Calculated properties

[r2SCAN with HSE06 band edges] apatite-type strontium vanadate fluoride, F vacancy (Vac_F) (remark: further charges may be stable): zero phonon line (hole capture at charge 0) = 4.69 eV, relaxation energy (hole capture at charge 0) = 0.52 eV, mean phonon energy (hole capture at charge 0) = 83 meV, lower bound on the Huang Rhys factor (hole capture at charge 0) = 6.2, classical barrier to nonradiative capture (hole capture at charge 0) = 8.45 eV, emission peak if radiative (hole capture at charge 0) = 4.18 eV